DFT results

We ran GGA-PBE on N2 Nb1 V1 in Pmm2, no. 25 and found that its length of lattice vector a is 2.776 angstrom, its b is 2.868 angstrom and its unit cell dimension c is 4.940 angstrom.
We ran PBE+D3(BJ) on Mo2 O11 Ta1 V1 in R3m, no. 160 and found that its length of lattice vector a is 5.554 angstrom, its unit cell dimension c is 25.04 angstrom, its density is 4.467 g cm⁻³, its avg. NN distance rNN is 1.781 angstrom and its avg. distance from Mo to its 4 NNs is 1.772 angstrom.
When Ca1 Ge1 Si1 in R3m, no. 160 is calculated with r²SCAN, the length of lattice vector a is 3.901 angstrom and the unit cell dimension c is 15.80 angstrom.
We ran GGA-PBE on TeSe5 in P1 and found that its length of lattice vector a is 4.496 angstrom, its b is 6.824 angstrom and its unit cell dimension c is 6.841 angstrom.
When Cr1 Sn2 in P6_422, no. 181 is calculated with GGA-PBEsol, the length of lattice vector a is 5.248 angstrom, the unit cell dimension c is 7.441 angstrom, the density is 8.123 g cm⁻³, the avg. NN distance rNN is 2.895 angstrom and the closest atom–atom distance is 2.895 angstrom.
When the Zr_Ta defect in C2 Ta1 Ti1 in R-3m, no. 166 (1/8 substitution) is calculated with GGA-PBEsol, the length of lattice vector a is 3.108 angstrom, the unit cell dimension c is 30.26 angstrom, the avg. dopant–NN distance (6 neighbors) is 2.252 angstrom and the ΔV_atom/V_atom is 0.917 %.
We ran GGA-PBE on Al1 As1 Mn2 in P2_1, no. 4 and found that its length of lattice vector a is 4.712 angstrom, its b is 4.729 angstrom, its unit cell dimension c is 4.811 angstrom and its lattice angle β of the conventional cell is 93.13 °.
We ran GGA-PBE on the S_Sb defect (site 3 of 4) in Al1 As2 In5 Sb4 in P3m1, no. 156 (1/16 substitution) and found that its length of lattice vector a is 4.530 angstrom, its unit cell dimension c is 22.15 angstrom, its avg. dopant–NN distance (4 neighbors) is 2.740 angstrom and its ΔV_atom/V_atom is -0.765 %.
When Pd4 Pt2 Si3 in Amm2, no. 38 is calculated with GGA-PBEsol, the length of lattice vector a is 3.553 angstrom, the b is 11.14 angstrom and the unit cell dimension c is 6.411 angstrom.
We ran GGA-PBE on the Br_S defect in Au1 Li1 S1 in Fddd, no. 70 (1/8 substitution) and found that its length of lattice vector a is 9.046 angstrom, its b is 9.248 angstrom, its unit cell dimension c is 11.43 angstrom, its avg. dopant–NN distance (6 neighbors) is 2.752 angstrom and its ΔV_atom/V_atom is 2.574 %.
We ran r²SCAN on alpha-LiBi and found that its length of lattice vector a is 3.343 angstrom. As measured, it has a = 3.368, c = 4.256 Å (CuAu (L1_0) type, room-temperature modification, 2-atom tetragonal cell).
We ran PBE+D3(BJ) on the Pb_Bi defect in Bi2 Te3 in R-3m, no. 166 (doped with 25% lead) and found that its length of lattice vector a is 4.357 angstrom, its avg. dopant–NN distance (6 neighbors) is 3.190 angstrom and its ΔV_atom/V_atom is -1.138 %.
We ran GGA-PBEsol on Mo1 N2 O2 Ti1 in C2/m, no. 12 and found that its length of lattice vector a is 12.69 angstrom, its b is 3.722 angstrom, its unit cell dimension c is 6.592 angstrom, its density is 4.549 g cm⁻³, its avg. NN distance rNN is 1.846 angstrom and its lattice angle β of the conventional cell is 107.1 °.
We ran GGA-PBE on the F_O defect (site 3 of 3) in O5 Ta2 in Pmmn, no. 59 (doped with 5% fluorine) and found that its length of lattice vector a is 3.891 angstrom, its b is 13.23 angstrom, its unit cell dimension c is 3.883 angstrom, its avg. dopant–NN distance (2 neighbors) is 2.097 angstrom and its ΔV_atom/V_atom is 0.778 %.
We ran GGA-PBE on an ultrathin sheet of Sb1 Sc1 Se1 Te2 and found that its length of lattice vector a is 4.104 angstrom, its b is 7.216 angstrom, its avg. NN distance rNN is 2.862 angstrom, its height difference Δz between the highest and lowest atoms is 7.028 angstrom and its avg. distance from Sc to its 6 NNs is 2.893 angstrom.
When the Ga_Mg defect in Al1 Mg2 Mn3 Se8 in R-3m, no. 166 (1/4 substitution) is calculated with GGA-PBEsol, the length of lattice vector a is 7.529 angstrom, the unit cell dimension c is 18.61 angstrom, the avg. dopant–NN distance (4 neighbors) is 2.475 angstrom and the ΔV_atom/V_atom is -0.584 %.
When Al1 Ba1 Si1 in P-6m2, no. 187 is calculated with r²SCAN, the length of lattice vector a is 4.302 angstrom and the unit cell dimension c is 5.213 angstrom.
We ran GGA-PBE on O substituting for N (next to 3 Al and 3 Y) in Y2ScAlN4 in R-3m (1 in 16) and found that its length of lattice vector a is 3.275 angstrom, its unit cell dimension c is 31.85 angstrom, its avg. dopant–NN distance (6 neighbors) is 2.356 angstrom and its ΔV_atom/V_atom is -0.216 %.
When Al6 Ta1 Ti1 in C2/m, no. 12 is calculated with GGA-PBEsol, the length of lattice vector a is 9.374 angstrom, the b is 3.820 angstrom, the unit cell dimension c is 7.646 angstrom, the density is 5.191 g cm⁻³, the avg. NN distance rNN is 2.697 angstrom and the lattice angle β of the conventional cell is 114.1 °.
We ran GGA-PBEsol on C substituting for P (site 3 of 5) in GaAl4P5 in Cm (1 in 15) and found that its length of lattice vector a is 6.620 angstrom, its b is 3.825 angstrom, its unit cell dimension c is 15.72 angstrom, its avg. dopant–NN distance (4 neighbors) is 2.002 angstrom and its ΔV_atom/V_atom is -3.418 %.
We ran GGA-PBE on the Ge_P defect (site 1 of 4) in ordered AlP0.8As0.2 in R3m, no. 160 (1/12 substitution) and found that its length of lattice vector a is 3.943 angstrom, its unit cell dimension c is 48.29 angstrom, its avg. dopant–NN distance (4 neighbors) is 2.466 angstrom and its ΔV_atom/V_atom is 1.137 %.
When Ga substituting for Ge (site 2 of 4) in Ge3C in P-4m2 (4.17% Ga) is calculated with GGA-PBEsol, the length of lattice vector a is 3.596 angstrom, the unit cell dimension c is 10.43 angstrom, the avg. dopant–NN distance (4 neighbors) is 2.131 angstrom and the ΔV_atom/V_atom is 0.007 %.
When the B_Si defect (site 3 of 4) in ordered Sn0.1Si0.4Ge0.5 in Cm, no. 8 (1/12 substitution) is calculated with DFT-LDA, the length of lattice vector a is 13.08 angstrom, the b is 3.894 angstrom, the unit cell dimension c is 9.650 angstrom, the avg. dopant–NN distance (4 neighbors) is 2.106 angstrom and the ΔV_atom/V_atom is -2.917 %.
When the In_Ge defect (site 2 of 2) in ordered Ge0.75Si0.25O2 in Cmmm, no. 65 (1/6 substitution) is calculated with GGA-PBEsol, the length of lattice vector a is 6.333 angstrom, the b is 6.229 angstrom, the unit cell dimension c is 5.795 angstrom, the avg. dopant–NN distance (6 neighbors) is 2.075 angstrom and the ΔV_atom/V_atom is 4.854 %.
We ran GGA-PBE on the Hg_In defect (site 2 of 2) in Al1 In3 N2 P2 in Cmm2, no. 35 (doped with 16.7% mercury) and found that its length of lattice vector a is 7.152 angstrom, its b is 7.754 angstrom, its unit cell dimension c is 5.520 angstrom, its avg. dopant–NN distance (4 neighbors) is 2.457 angstrom and its ΔV_atom/V_atom is -0.091 %.
When TiV3O8 in P2/m is calculated with GGA-PBEsol, the length of lattice vector a is 4.550 angstrom, the b is 2.840 angstrom, the unit cell dimension c is 9.119 angstrom and the lattice angle β of the conventional cell is 90.33 °.
We ran GGA-PBE on N substituting for C (site 2 of 2) in HfC in P63mc (1 in 16) and found that its length of lattice vector a is 3.667 angstrom, its unit cell dimension c is 10.71 angstrom, its avg. dopant–NN distance (4 neighbors) is 2.163 angstrom and its ΔV_atom/V_atom is -0.914 %.
We ran r²SCAN+D3(BJ) on Pt3 Se5 Te1 in P3m1, no. 156 and found that its length of lattice vector a is 3.790 angstrom.
We ran r²SCAN on the S_As defect in chalcopyrite ZnSnAs2 (doped with 6.25% sulfur) and found that its length of lattice vector a is 5.878 angstrom, its unit cell dimension c is 11.75 angstrom, its avg. dopant–NN distance (4 neighbors) is 2.548 angstrom and its ΔV_atom/V_atom is 0.296 %.
When ordered In0.25Al0.75N in P3m1, no. 156 is calculated with GGA-PBE, the length of lattice vector a is 3.230 angstrom and the unit cell dimension c is 10.55 angstrom.
We ran PBE+D3(BJ) on S2 Se2 Sn1 Zr1 in Pm, no. 6 and found that its length of lattice vector a is 5.913 angstrom, its b is 3.696 angstrom, its unit cell dimension c is 6.538 angstrom, its density is 5.024 g cm⁻³, its avg. NN distance rNN is 2.587 angstrom and its lattice angle β of the conventional cell is 92.06 °.
We ran GGA-PBEsol on a (001)-cut slab of Fe3 Ni2 (approximately 13 Å in thickness, {100}-oriented with respect to the parent tetragonal axes) and found that its length of lattice vector a is 2.619 angstrom, its b is 3.173 angstrom, its avg. NN distance rNN is 2.409 angstrom and its height difference Δz between the highest and lowest atoms is 11.73 angstrom.